First-principles data

We ran BEEF-vdW on Mo3NiZr2 (R-3m, rhombohedral) and found that its formation enthalpy is -0.14 eV/atom.

We ran MS0 on Ir3Ni3W2 (P-6m2, hexagonal) (remark: doubtful: it includes the strain energy of another functional's geometry) and found that its formation enthalpy is -0.20 eV/atom.

When CuIr3Ni2 (P3m1, trigonal) is calculated with vdW-DF (remark: doubtful: it includes the strain energy of another functional's geometry), the formation enthalpy is 0.11 eV/atom.

We ran LDA on Pb4Si3 (R3m, rhombohedral) (remark: doubtful: it includes the strain energy of another functional's geometry) and found that its formation enthalpy is 0.40 eV/atom.

We ran r²SCAN on FeGeMnRh (F-43m, cubic) and found that its formation enthalpy is -0.23 eV/atom.

We ran rVV10 on C18H4Cl4N4S4 (P-1) and found that its formation enthalpy is 0.00 eV/atom.

When IrPt12Rh3 (Imm2, orthorhombic) is calculated with PBEsol, the formation enthalpy is 0.31 eV/atom.

When AsHfSbTi (P3m1, trigonal) (P3m1 order with 38% unlike pairs) is calculated with r²SCAN-L (remark: doubtful: it includes the strain energy of another functional's geometry), the formation enthalpy is -0.76 eV/atom.

When Ge3SiSn4 (Pmm2, orthorhombic) is calculated with r²SCAN, the formation enthalpy is 0.11 eV/atom.

We ran r²SCAN+rVV10 on P4Te3 (R-3m, rhombohedral) and found that its formation enthalpy is 0.27 eV/atom.

When Nb3Te4Zr2 (Cm, monoclinic) is calculated with r²SCAN, the formation enthalpy is -0.70 eV/atom.

When BiZr5 (Cmmm, orthorhombic) is calculated with PBEsol, the formation enthalpy is -0.18 eV/atom.

When GaInLa6 (P-6m2, hexagonal) is calculated with r²SCAN, the formation enthalpy is -0.37 eV/atom.

We ran PET-OMat-S (machine-learned potential) on Al7AsP2Sb4 (R3m, rhombohedral) and found that its formation enthalpy is -0.27 eV/atom.

We ran PET-MAD-S 1.6 (machine-learned potential) on half-Heusler ScAuSn (F-43m) and found that its formation enthalpy is -0.84 eV/atom.

When BaO6Ru2Sr (P3m1, trigonal) is calculated with vdW-DF2 (remark: doubtful: it includes the strain energy of another functional's geometry), the formation enthalpy is -2.11 eV/atom.